Calculated properties

Task: estimate the r2SCAN+rVV10 on rev-vdW-DF2 geometries result for an ordered monolayer of C6H6O (R-OH → RO* + H*, R = phenyl, H* on a surface anion) on uncoated rutile-phase SnO2(110) (grafting density 2.33 molecules/nm², 1 per simulation cell) (remark: this kind of calculation missed its lab check; sensitive to the slab's thickness; such changes were mostly too negative).
Answer: change in work function on coating (the step in the vacuum level, with no band bending) -1.41 eV

Task: estimate the r2SCAN+rVV10 on rev-vdW-DF2 geometries result for an ordered monolayer of the amine C4H11N (R-NH2 → RNH2*, R = butyl) on bare (110)-oriented niobium surface (grafting density 3.72 molecules/nm², 2 per simulation cell) (remark: this kind of calculation missed its lab check; such changes were mostly too negative).
Answer: change in work function on coating -2.50 eV

Task: estimate the BEEF-vdW on rev-vdW-DF2 geometries result for an ordered monolayer of the carboxylic acid C12H24O2 (R-COOH → RCOO* + ½ H2, R = undecyl) on bare Ir(111) (3.93 molecules per nm², 1 per cell) (remark: this kind of calculation missed its lab check; such changes were mostly too negative).
Answer: change in work function on coating -1.73 eV

Task: estimate the optB88-vdW on rev-vdW-DF2 geometries result for an ordered monolayer of the phosphonic acid C11H25O4P (R-PO(OH)2 → RPO3H* + ½ H2, R = 11-hydroxyundecyl) on bare (111)-oriented rhodium surface (grafting density 3.22 molecules/nm², 1 per simulation cell) (remark: this kind of calculation missed its lab check; such changes were mostly too negative; noisy by about 0.05 eV).
Answer: change in work function on coating -0.94 eV

Task: estimate the BEEF-vdW on rev-vdW-DF2 geometries result for an ordered monolayer of the alkene C14H28 (Si-H* + R-CH=CH2 → Si-CH2CH2R*, R = dodecyl) on Si(110) with a full monolayer of atomic H in atop positions (grafting density 4.79 molecules/nm², 2 per simulation cell) (remark: this kind of calculation missed its lab check; such changes were mostly too negative).
Answer: change in work function on coating (the step in the vacuum level, with no band bending) -0.71 eV

Q: What does BEEF-vdW on rev-vdW-DF2 geometries give for an ordered monolayer of the phosphonic acid C11H26NO3P (R-PO(OH)2 → RPO3H* + ½ H2, R = 11-aminoundecyl) on bare (0001)-oriented cobalt surface (grafting density 4.76 molecules/nm², 1 per simulation cell) (remark: this kind of calculation missed its lab check; such changes were mostly too negative)?
A: The change in work function on coating is -1.93 eV.

Q: What does optB88-vdW on rev-vdW-DF2 geometries give for an ordered monolayer of the carboxylic acid C13H10O2 (R-COOH → RCOO* + ½ H2, R = biphenyl-4-yl) on bare (100)-oriented copper surface (grafting density 5.26 molecules/nm², 2 per simulation cell) (remark: this kind of calculation missed its lab check; such changes were mostly too negative; noisy by about 0.05 eV)?
A: The change in work function on coating is -1.29 eV.

Q: What does rev-vdW-DF2 give for an ordered monolayer of the carboxylic acid C7HF5O2 (R-COOH → RCOO* + H*, R = pentafluorophenyl, H* on a surface anion) on clean monoclinic WO3(001) (grafting density 3.69 molecules/nm², 2 per simulation cell) (remark: this kind of calculation missed its lab check; such changes were mostly too negative; protons moved, so the layer isn't quite the equation's product)?
A: The change in work function on coating (the step in the vacuum level, with no band bending) is -1.00 eV.

Task: estimate the rev-vdW-DF2 result for an ordered monolayer of the carboxylic acid C11H5F17O2 (R-COOH → RCOO* + ½ H2, R = 1H,1H,2H,2H-perfluorodecyl) on bare (111)-oriented nickel surface (grafting density 2.4 molecules/nm², 1 per simulation cell) (remark: this kind of calculation missed its lab check; such changes were mostly too negative).
Answer: change in work function on coating 0.35 eV

Q: What does r2SCAN+rVV10 on rev-vdW-DF2 geometries give for an ordered monolayer of the alkyne C12H5F17 (R-C≡CH → RCC* + ½ H2, R = 1H,1H,2H,2H-perfluorodecyl) on bare (0001)-oriented ruthenium surface (grafting density 2.65 molecules/nm², 1 per simulation cell) (remark: this kind of calculation missed its lab check; such changes were mostly too negative)?
A: The change in work function on coating is 0.42 eV.

Task: estimate the BEEF-vdW on rev-vdW-DF2 geometries result for an ordered monolayer of the alkyne C10H18 (R-C≡CH → RCC* + ½ H2, R = octyl) on bare (110)-oriented RuAl surface (grafting density 3.19 molecules/nm², 2 per simulation cell) (remark: this kind of calculation missed its lab check; r2SCAN+rVV10's magnetism here may be an artefact; such changes were mostly too negative).
Answer: change in work function on coating -0.96 eV

Q: What does optB88-vdW on rev-vdW-DF2 geometries give for an ordered monolayer of the alkene C6H12 (C-H* + R-CH=CH2 → C-CH2CH2R*, R = butyl) on fully H-terminated diamond (111), i.e. one H atop each top-layer C (grafting density 5.21 molecules/nm², 2 per simulation cell) (remark: this kind of calculation missed its lab check; such changes were mostly too negative)?
A: The change in work function on coating (the step in the vacuum level, with no band bending) is -0.44 eV.

Q: What does BEEF-vdW on rev-vdW-DF2 geometries give for an ordered monolayer of the thiol C6HF5S (R-SH → RS* + H*, R = pentafluorophenyl, H* on a surface anion) on bare wurtzite ZnO(10-10) (2.39 molecules per nm², 2 per cell) (remark: this kind of calculation missed its lab check; such changes were mostly too negative)?
A: The change in work function on coating (the step in the vacuum level, with no band bending) is 0.35 eV.

Task: estimate the r2SCAN+rVV10 on rev-vdW-DF2 geometries result for an ordered monolayer of the thiol C8H18S (R-SH → RS* + ½ H2, R = octyl) on bare (0001)-oriented rhenium surface (grafting density 4.36 molecules/nm², 2 per simulation cell) (remark: this kind of calculation missed its lab check; such changes were mostly too negative).
Answer: change in work function on coating -1.97 eV

Q: What does optB88-vdW on rev-vdW-DF2 geometries give for an ordered monolayer of the sulfonic acid C18H38O3S (R-SO3H → RSO3* + ½ H2, R = octadecyl) on bare (111)-oriented gold surface (grafting density 3.92 molecules/nm², 2 per simulation cell) (remark: this kind of calculation missed its lab check; such changes were mostly too negative; noisy by about 0.05 eV; without the herringbone reconstruction)?
A: The change in work function on coating is -0.07 eV.

Q: What does optB88-vdW on rev-vdW-DF2 geometries give for an ordered monolayer of the sulfonic acid C12H26O3S (R-SO3H → RSO3* + H*, R = dodecyl, H* on a surface anion) on adsorbate-free β-phase Ga2O3(010) (grafting density 2.91 molecules/nm², 2 per simulation cell) (remark: this kind of calculation missed its lab check; such changes were mostly too negative)?
A: The change in work function on coating (the step in the vacuum level, with no band bending) is -0.47 eV.

Task: estimate the optB88-vdW on rev-vdW-DF2 geometries result for an ordered monolayer of the carboxylic acid C13H23F3O2 (R-COOH → RCOO* + H*, R = 12,12,12-trifluorododecyl, H* on a surface anion) on bare (10-10)-oriented AlN surface (grafting density 4.32 molecules/nm², 2 per simulation cell) (remark: this kind of calculation missed its lab check; such changes were mostly too negative).
Answer: change in work function on coating (the step in the vacuum level, with no band bending) 0.36 eV

Task: estimate the r2SCAN+rVV10 on rev-vdW-DF2 geometries result for an ordered monolayer of the carboxylic acid C13H10O2 (R-COOH → RCOO* + ½ H2, R = biphenyl-4-yl) on bare (111)-oriented platinum surface (grafting density 3.75 molecules/nm², 1 per simulation cell) (remark: this kind of calculation missed its lab check; such changes were mostly too negative).
Answer: change in work function on coating -1.99 eV

Task: estimate the rev-vdW-DF2 result for an ordered monolayer of the carboxylic acid C12H24O3 (R-COOH → RCOO* + ½ H2, R = 11-hydroxyundecyl) on bare (111)-oriented aluminum surface (grafting density 3.63 molecules/nm², 1 per simulation cell) (remark: this kind of calculation missed its lab check; such changes were mostly too negative; a thicker slab binds a little more weakly).
Answer: change in work function on coating -1.25 eV

Task: estimate the rev-vdW-DF2 result for an ordered monolayer of the thiol C6H6S (R-SH → RS* + H*, R = phenyl, H* on a surface anion) on clean hexagonal La2O3(0001) (grafting density 4.99 molecules/nm², 2 per simulation cell) (remark: this kind of calculation missed its lab check; such changes were mostly too negative; includes a rearrangement of the surface).
Answer: change in work function on coating (the step in the vacuum level, with no band bending) 0.08 eV

Q: What does BEEF-vdW on rev-vdW-DF2 geometries give for an ordered monolayer of the thiol C10H5F17S (R-SH → RS* + H*, R = 1H,1H,2H,2H-perfluorodecyl, H* on a surface anion) on bare α-Al2O3(1-102) (2.05 molecules per nm², 1 per cell) (remark: this kind of calculation missed its lab check; such changes were mostly too negative)?
A: The change in work function on coating (the step in the vacuum level, with no band bending) is 0.07 eV.

Task: estimate the rev-vdW-DF2 result for an ordered monolayer of the sulfonic acid C12H26O3S (R-SO3H → RSO3* + H*, R = dodecyl, H* on a surface anion) on uncoated rutile-phase TiO2(110) (grafting density 3.49 molecules/nm², 2 per simulation cell) (remark: this kind of calculation missed its lab check; sensitive to the slab's thickness; such changes were mostly too negative).
Answer: change in work function on coating (the step in the vacuum level, with no band bending) -0.90 eV

Q: What does optB88-vdW on rev-vdW-DF2 geometries give for an ordered monolayer of the thiol C7H8S (R-SH → RS* + ½ H2, R = benzyl) on bare Ta(110) (3.72 molecules per nm², 2 per cell) (remark: this kind of calculation missed its lab check; such changes were mostly too negative; noisy by about 0.05 eV; a ring has leant over, and binds through its carbons)?
A: The change in work function on coating is -1.80 eV.

Q: What does optB88-vdW on rev-vdW-DF2 geometries give for an ordered monolayer of the carboxylic acid C9H18O2 (R-COOH → RCOO* + H*, R = octyl, H* on a surface anion) on bare (110)-oriented RuO2 surface (grafting density 3.4 molecules/nm², 2 per simulation cell) (remark: this kind of calculation missed its lab check; r2SCAN+rVV10's magnetism here may be an artefact; such changes were mostly too negative; noisy by about 0.05 eV; without spin, though the layer may be magnetic)?
A: The change in work function on coating is -0.83 eV.

Task: estimate the rev-vdW-DF2 result for an ordered monolayer of the thiol C6HF5S (R-SH → RS* + ½ H2, R = pentafluorophenyl) on bare (110)-oriented NiAl surface (grafting density 3.46 molecules/nm², 2 per simulation cell) (remark: this kind of calculation missed its lab check; such changes were mostly too negative).
Answer: change in work function on coating 0.26 eV

Q: What does BEEF-vdW on rev-vdW-DF2 geometries give for an ordered monolayer of the thiol C12H10S (R-SH → RS* + H*, R = biphenyl-4-yl, H* on a surface anion) on bare (10-10)-oriented GaN surface (grafting density 2.43 molecules/nm², 2 per simulation cell) (remark: this kind of calculation missed its lab check; such changes were mostly too negative)?
A: The change in work function on coating (the step in the vacuum level, with no band bending) is -0.68 eV.

Task: estimate the rev-vdW-DF2 result for an ordered monolayer of the carboxylic acid C19H38O2 (R-COOH → RCOO* + ½ H2, R = octadecyl) on bare CoSi2(111), ending in a Si-Co-Si trilayer (grafting density 4.1 molecules/nm², 2 per simulation cell) (remark: this kind of calculation missed its lab check; such changes were mostly too negative).
Answer: change in work function on coating -2.49 eV

Task: estimate the r2SCAN+rVV10 on rev-vdW-DF2 geometries result for an ordered monolayer of the carboxylic acid C13H26O2 (R-COOH → RCOO* + ½ H2, R = dodecyl) on bare (100)-oriented ZrN surface (grafting density 3.18 molecules/nm², 1 per simulation cell) (remark: this kind of calculation missed its lab check; such changes were mostly too negative).
Answer: change in work function on coating 0.19 eV

Task: estimate the optB88-vdW on rev-vdW-DF2 geometries result for an ordered monolayer of the thiol C6H6S (R-SH → RS* + ½ H2, R = phenyl) on adsorbate-free β-phase Mo2N(001) (grafting density 3.69 molecules/nm², 2 per simulation cell) (remark: this kind of calculation missed its lab check; r2SCAN+rVV10's magnetism here may be an artefact; such changes were mostly too negative; noisy by about 0.05 eV; a ring has leant over, and binds through its carbons).
Answer: change in work function on coating -0.88 eV

Q: What does rev-vdW-DF2 give for an ordered monolayer of the carboxylic acid C8H8O2 (R-COOH → RCOO* + H*, R = benzyl, H* on a surface anion) on bare monoclinic HfO2(-111) (4.58 molecules per nm², 2 per cell) (remark: this kind of calculation missed its lab check; such changes were mostly too negative)?
A: The change in work function on coating (the step in the vacuum level, with no band bending) is -0.93 eV.

Task: estimate the rev-vdW-DF2 result for an ordered monolayer of the phosphonic acid C4H11O3P (R-PO(OH)2 → RPO3H* + ½ H2, R = butyl) on bare Ti(0001) (3.85 molecules per nm², 2 per cell) (remark: this kind of calculation missed its lab check; r2SCAN+rVV10's magnetism here may be an artefact; such changes were mostly too negative; without spin, though the layer may be magnetic).
Answer: change in work function on coating -2.00 eV

Task: estimate the optB88-vdW on rev-vdW-DF2 geometries result for an ordered monolayer of the silanetriol C6H3F5O3Si (O-H* + R-Si(OH)3 → O-Si(OH)2R* + H2O, R = pentafluorophenyl) on (0001)-oriented β-Si3N4 functionalized with OH (6.0 nm⁻²) and NH (6.0 nm⁻²) (grafting density 4 molecules/nm², 2 per simulation cell) (remark: this kind of calculation missed its lab check; such changes were mostly too negative; the silanes aren't cross-linked).
Answer: change in work function on coating (the step in the vacuum level, with no band bending) -0.44 eV